compound, symmetry, method, polycrystalline P-wave velocity [km s⁻¹], polycrystalline shear wave velocity [km s⁻¹], elastic Debye temperature θD [K]
In3GaAs2Sb2, "Fmm2, No. 42", DFT-PBE, 3.757, 2.107, 221.5
SnGe2N4, "I-42d, No. 122", DFT-PBEsol, 6.172, 3.393, 486.8
Ga3Al3AsP5, "Cm, No. 8", GFN1-xTB (tight binding), 5.786, 3.264, 385.8
Ga2AlInAs3Sb, Pmm2, PET-OMAD-S (machine-learned potential), 4.305, 2.371, 267.8